Simulation summary

Task: estimate the HISS result for NiSi2 [Fm-3m] (-0.75% biaxial strain in the (110) plane).
Answer: calculated E_g 0.00 eV